B4PAsSb2 (space group Pmm2), tellurium-for-arsenic substitution, 1-in-8 replacement
functional: DFT (PBEsol)
theoretical gap between filled and empty levels: 0.000 eV

orthorhombic LaTiO3 (space group Pnma), H substituting for O (4-fold site), 1 in 24
functional: DFT (PBEsol)
substitution energy: 5.24 eV

HP-bismuth sesquioxide (space group P31c), palladium-for-bismuth substitution (5-fold site), dopant: Pd, 6.25%
functional: DD-RSH-CAM
theoretical widest gap near the Fermi level: 2.625 eV
theoretical gap between filled and empty levels: 2.625 eV
net spin moment of the cell: 1 μB
largest spin moment on one atom: 0.581 μB
lab value: undoped Bi2O3 (phase not stated): band gap = 2.8 eV (300 K, direct)

Au4In3Sb (space group Cm)
functional: TM
density of states within about 0.4 eV of the Fermi level: 0.342 states/eV per atom

TiTaGe (space group I4/mmm), (001) surface plane, film thickness 21.2 Å
functional: DFT (r2SCAN)
mean distance to the nearest neighbour: 2.656 Å
distance between the film's outermost nuclei: 18.61 Å
shortest distance between two atoms: 2.613 Å

Zr2TiS3Se3, tantalum-for-zirconium substitution (next to 3 S and 3 Se) in a sheet, 1-in-6 replacement
functional: HISS
remark: doubtful: the run may have ended in a false, metastable or unconverged electronic or spin state
electron affinity: 5.21 eV

Ge2As2Te5 (space group P-3m1)
functional: DFT (r2SCAN)
theoretical widest gap near the Fermi level: 0.306 eV
theoretical gap between filled and empty levels: 0.306 eV

Cs2TiBr5I (space group I4mm), (100) surface, 15.3 Å film
functional: DFT (r2SCAN)
surface energy: 0.10 J/m²

Cd2HgSe2Te (space group Cm), phosphorus-for-selenium substitution (next to 2 Cd and 2 Hg), 1-in-12 replacement
functional: DFT (PBEsol)
theoretical gap between filled and empty levels: 0.000 eV

Ba2AgZn7 (space group P-4m2), Au substituting for Zn (site 3 of 5), 1 in 28
functional: DFT (r2SCAN)
mean distance from the doped site to its 4 nearest neighbours: 2.655 Å
change in volume per atom: 0.044 %

Sc2Pd3Sn2 (space group R3m), (11-20) surface plane, film thickness 6.8 Å
functional: HISS
theoretical band gap: 0.00 eV

Mg8Pd2Sn3 (space group Cmmm)
functional: HSE12
density of states within about 0.4 eV of the Fermi level: 0.249 states/eV per atom

Sr5Sn2, (001) film, film thickness ~8 Å
functional: DFT (LDA)
remark: doubtful
work function: 2.36 eV

ScMoO4F (space group C2/m), (001) surface plane, film thickness 14.8 Å
functional: r2SCAN+D3(BJ)
ionization potential: 9.28 eV

RhPd3Te6 (space group R3)
functional: vdW-DF2
remark: doubtful
density of states within about 0.4 eV of the Fermi level: 0.492 states/eV per atom

Rh6CoPt2 (space group C2/m)
functional: MACE-MPA-0 (machine-learned potential)
bulk modulus: 266 GPa

MgSc6SnN8 (space group P-42m), sulfur-for-nitrogen substitution (next to 1 Mg and 3 Sc), 1-in-16 replacement
functional: hybrid DFT (HSE06)
theoretical widest gap near the Fermi level: 2.363 eV
theoretical gap between filled and empty levels: 0.000 eV

InSbGeTe4, sheet
functional: hybrid DFT (HSE06)
remark: doubtful
ionization potential: 5.07 eV

PbTi2O5 (space group Pmmn)
functional: DFT (PBEsol)
lowest optical phonon at the zone centre (negative if imaginary): 37.90 cm⁻¹

Zr2NbPt9 (space group P4/mmm), neutral antisite niobium on the platinum sublattice (site 4 of 4), 24-atom supercell, referenced to the pure elements
functional: hybrid DFT (HSE06)
remark: doubtful: it includes the strain energy of another functional's geometry
formation energy: 0.27 eV

LaRh6Si3Sb (space group P-6m2), aluminum-for-silicon substitution, 1-in-9 replacement
functional: PET-OMat-S (machine-learned potential)
substitution energy: 0.22 eV

LiCaGaN2 (space group P21/c), (010) surface, 13.8 Å film
functional: hybrid DFT (HSE06)
surface energy: 1.40 J/m²

Ca2RuIrSn4 (space group Amm2)
functional: DFT (PBEsol)
density of states within about 0.4 eV of the Fermi level: 0.464 states/eV per atom

CaRhSi (space group P4/nmm), indium-for-silicon substitution, 1-in-8 replacement
functional: DFT (PBEsol)
density of states within about 0.4 eV of the Fermi level: 0.504 states/eV per atom